r2SCAN on r2SCAN+rVV10 geometries predicts that a free-standing (112) film of 4 cation layers cut from tetragonal (P42/nmc) HfO2 (indexed on a 3.6 × 3.6 × 5.2 Å cell, bare) (remark: not checked against measurements; the film left that phase as it relaxed, and what it became depends on the search) has a surface excess energy per unit area relative to the parent crystal, averaged over both sides of 1.508 J m⁻², a total energy relative to the bulk m-phase (P21/c) of 1003.2 meV per cation and a magnitude of the vacuum potential step across the slab of 0.00 eV.